Calculated properties

According to optB88-vdW//rev-vdW-DF2, the reaction Rh(acac)(CO)2* + O* → Rh(CH3C(O)CHC(CH2)O)(CO)2* + OH* on Rh(211) precovered with 7.9 O per nm² (1.78 nm² cell, acac: acetylacetonate) (remark: the same calculation in rev-vdW-DF2 missed its lab check on clean surfaces' barriers; the surface itself rearranges; the layer rearranges into a higher form than its reference, and a lower one may exist; the barrier may be too high, as the path starts above the reactants' lowest state) has an activation barrier from the separately adsorbed reactants of 1.80 eV.

According to PBEsol on rescaled r²SCAN geometries, a suspended (100)-oriented film, 0.2 nm in thickness, of AlNb3 (Pm-3n, No. 223) (1 atomic layer, both faces Al/Nb-terminated) (remark: functionals differ widely on its moments) has a density of states at the Fermi level of 1.39 states/(eV atom).

According to r²SCAN, an O atom (bonded to 1 In and 2 Ga; to 1 In and 3 Ga without the defect; 2.69 Å from the defect) at an O vacancy holding one H (charge +1; as H on metal; the missing O was bonded to 3 Ga; nearest metals Ga at 2.0 Å, Ga at 2.1 Å, Ga at 2.2 Å, In at 3.5 Å and In at 3.7 Å) in amorphous In-Ga-O with In:Ga = 1:5 (remark: such values missed their lab check; a learned potential made the glass) has a quadrupole coupling C_Q of ¹⁷O of 5.70 MHz and a field-gradient asymmetry η of 0.42.

According to RPBE//rev-vdW-DF2, CH3CHCH2* → CH2CHCH2* + H* on δ-Ni2Si(100) (b < a < c), Ni-terminated, 13.4 Si nm⁻² precoverage (1.05 nm² cell) (remark: the surface itself rearranges; the barrier may be too high, as the path starts above the reactants' lowest state) has an activation barrier from the adsorbed reactant of 1.37 eV and a reverse activation barrier from the separately adsorbed products of 1.33 eV.

At the optB86b-vdW level, a bilayer of GaSe-type Ga2SSe (Se-Ga-Ga-S from the bottom) on GaSe-type Ga2SSe (S-Ga-Ga-Se from the bottom) midway between AbbA BccB and AbbA CaaC stacking (sites lettered from the bottom, anions in capitals) (remark: not checked against measurements; sensitive to the choice of valence shells) shows an energy relative to AbbA BccB stacking of 13.03 meV per unit cell and an interlayer spacing between the facing atomic planes of 3.354 Å.

At the r²SCAN with HSE06 band edges level, Au on In's site in wurtzite InN (P63mc) (with chemical potentials relative to the elements of -0.94 eV for Au and 0 eV for In) (remark: an unsure finite-size correction; not checked against measurements) shows a formation energy with Fermi level at valence band top (charge +2) of 4.52 eV, a formation energy with Fermi level at valence band top (charge +1) of 4.92 eV and a formation energy with Fermi level in mid gap of 5.20 eV.

At the PBEsol ΔSCF on HSE06 geometries level, a Hf atom (bonded to 1 H at 2.00 Å and 6 O at 2.06 to 2.28 Å; bonded to the added H; 4.8 Å into the amorphous Hf0.5Zr0.5O2 from the SiO2/Hf0.5Zr0.5O2 interface nearest the channel's upper face) at interstitial H (charge -1; 4.4 Å into the amorphous Hf0.5Zr0.5O2 from the SiO2/Hf0.5Zr0.5O2 interface nearest the channel's lower face) in a stack of Hf0.5Zr0.5O2/SiO2 gate stack on Si(001) (remark: atoms' shifts narrowly missed their lab check; one small model of the interface; includes a wider rearrangement of the stack; a final state kept from drawing electrons into an empty level; the frozen core made Hf's shifts 21% too large in test molecules; not converged with the cell's size) shows a core-level Hf 4f binding-energy shift (relative to the mean line inside the amorphous Hf0.5Zr0.5O2 without the defect) of -0.13 eV and an initial-state part of the Hf 4f shift (relative to the mean line inside the amorphous Hf0.5Zr0.5O2 without the defect) of -0.05 eV.

According to rev-vdW-DF2, the band of the C-H stretch of CH3 bonded to N (3 modes per cell) at the reacting site after the step C-H* + Hf(NMe2)4 → C-Hf(NMe2)3* + HNMe2 on diamond(111), with one H on each top C atom (0.9 nm² cell) (remark: not checked against measurements; the product may have lower forms) has an infrared intensity (per cell, field normal to the surface) of 0.3 km/mol.

According to rev-vdW-DF2 + harmonic transition-state theory, inward diffusion of N at the Cu(110) surface (1.8 N atoms/nm², from its most stable site up to 2.15 Å deep to that 2.15 to 4.3 Å deep) (remark: this method missed its lab check; a host atom moved far off its site; a whole plane shifted sideways, so it may depend on the slab's size) has a log10 of the rate constant in s⁻¹ (200 °C) of 1.4, a log10 of the rate constant in s⁻¹ (300 °C) of 3.4 and a log10 of the rate constant in s⁻¹ (400 °C) of 4.8.

At the PBEsol on r²SCAN geometries level, vacancy-mediated Bi diffusion in ZrSi2 (Cmcm, No. 63) (on Si's site, paired with a vacancy of Si, axes c < a < b, rich limits set by the pure elements or spontaneous vacancies, ignoring other compounds) (remark: the same calculation in r2SCAN missed its lab check; diffusion in real samples may be far faster) shows an activation energy of diffusion with equilibrium vacancies (Zr-rich) of 0.60 eV and an activation energy of diffusion with equilibrium vacancies (Si-rich) of 1.74 eV.

At the r²SCAN level, Y on Zr's site next to a vacancy of O in HfZrO4 (Pc) (on the O site with 1 Hf + 2 Zr neighbours at a mean 2.11 Å, net spin 0 μB at charge -1 and 1 μB at charge -2, in a metastable form at charge -1) (remark: one charge is never the lowest (negative U); the pair isn't bound at some charges; from an extrapolated curve; such values missed their lab check) shows a relaxation energy (charge -2, from the geometry of charge -1) of 0.68 eV and a Huang Rhys factor (charge -2, from the geometry of charge -1) of 18.

At the r²SCAN with half a core hole level, an O atom (neighbours In at 2.08 Å (which has 5 O), In at 2.13 Å (6 O), In at 2.27 Å (6 O), In at 2.47 Å (7 O)) in amorphous In-Ga oxide (In:Ga = 2:1) (defect-free, quenched sample 8, 1 eV broadening, energy scale calibrated to ZnO's measured peak) (remark: not checked against measurements; a learned potential made the glass) shows a peak cross-section of the O K-edge absorption (1st of 5 peaks) of 1.20 Mb, a peak cross-section of the O K-edge absorption (2nd of 5 peaks) of 0.86 Mb, a peak cross-section of the O K-edge absorption (3rd of 5 peaks) of 0.84 Mb, a peak cross-section of the O K-edge absorption (4th of 5 peaks) of 0.41 Mb and a peak cross-section of the O K-edge absorption (5th of 5 peaks) of 0.43 Mb.